Computed values

* Ca3PdAg2 (space group P4/mmm), Ni at the Pd position, sublattice concentration 1/4: DFT-PBEsol substitution energy E_sub 1.48 eV
* SrPt3P (space group C2/m), K at the Sr position, sublattice concentration 1/6: DFT (r2SCAN) (remark: doubtful: the cells may differ in a second way, such as a distortion that only some of them made, so their differences needn't come from the stated change) substitution energy E_sub 2.23 eV
* Ga5AlP6 (space group Pmm2), N substituting for P (site 1 of 4), 1 in 12: DFT-PBEsol substitution energy E_sub 0.08 eV
* MgYAu2 (space group P6_3/mmc), Pb at the Mg position, sublattice concentration 1/8: DFT (LDA) (remark: doubtful: it includes the strain energy of another functional's geometry) substitution energy E_sub 0.88 eV
* Sc4Si3 (space group I-43d), C at the Si position, sublattice concentration 1/12: DFT (r2SCAN) substitution energy E_sub 1.46 eV
* palmierite-type strontium orthovanadate, Ta at the vanadium position, sublattice concentration 1/4: DFT-PBEsol substitution energy E_sub -0.18 eV
* WSn3S4Se4 (space group R3m), Cl at the S position (next to 3 Sn), sublattice concentration 1/8: LDA+SOC substitution energy E_sub -1.35 eV
* 4Hc-tantalum(IV) selenide, Sn at the Ta position (site 1 of 2), sublattice concentration 1/12: HSE06+D3(BJ) (remark: doubtful: it includes the strain energy of another functional's geometry) substitution energy E_sub 3.69 eV
* YAg5 (space group F-43m), In substituting for Ag (6-fold site), 1 in 20: PET-OMat-S (machine-learned potential) substitution energy E_sub -0.29 eV
* Ca2IrInN (space group P4/mmm), C at the N position, sublattice concentration 1/6: DFT (LDA) (remark: doubtful: it includes the strain energy of another functional's geometry) substitution energy E_sub 1.95 eV
* La2Ni4GeP3 (space group P-4m2), Sb at the Ge position, sublattice concentration 1/4: hybrid DFT (HSE06) substitution energy E_sub 0.74 eV
* WAlO4 (space group Cmmm), Sb at the W position, sublattice concentration 1/4: PET-MAD-S 1.6 (machine-learned potential) substitution energy E_sub 2.31 eV
* Ba3CrN3 (space group P6_3/m), B at the N position, sublattice concentration 1/12: WC (remark: doubtful: it includes the strain energy of another functional's geometry) substitution energy E_sub 4.13 eV
* WSnS4, Cr at the Sn position in a sheet, sublattice concentration 1/6: BLYP (remark: doubtful: it includes the strain energy of another functional's geometry) substitution energy E_sub -1.49 eV
* A15 Nb3Si (space group Pm-3n), Ca substituting for Nb, 1 in 24: DFT (r2SCAN) substitution energy E_sub 2.42 eV
* CuTi2Sb3 (space group P-4m2), Ge at the Sb position (5-fold site), sublattice concentration 1/12: DFT-PBEsol substitution energy E_sub 0.52 eV
* Zn3Ta2O8 (space group C2/c), Sc substituting for Zn (site 2 of 2), 1 in 6: DFT-PBEsol substitution energy E_sub -2.80 eV
* wurtzite boron monophosphide, Mn at the B position, sublattice concentration 1/36: r2SCAN+rVV10 substitution energy E_sub 3.23 eV
* Ba2ScZrO6 (space group Fm-3m), Mo substituting for Zr, 1 in 4: hybrid DFT (HSE06) substitution energy E_sub -1.48 eV
* HfTiS3Se (space group Cm), Te substituting for S (site 6 of 6), 1 in 18: rev-vdW-DF2 (remark: doubtful: it includes the strain energy of another functional's geometry) substitution energy E_sub 1.33 eV
* Sr6ZnIn (space group C2/m), Hf at the Sr position (12-fold site), sublattice concentration 1/24: PET-OMAD-S (machine-learned potential) substitution energy E_sub 2.63 eV
* YPtAuIn (space group F-43m), Ag at the Au position, sublattice concentration 1/8: DFT-PBEsol substitution energy E_sub 0.49 eV
* Pt3B2 (space group R-3c), Ga substituting for B, 1 in 16: r2SCAN+rVV10+SOC substitution energy E_sub 0.19 eV
* cubic perovskite thallium manganese trichloride, I at the Cl position, sublattice concentration 1/18: DFT-PBEsol substitution energy E_sub 1.07 eV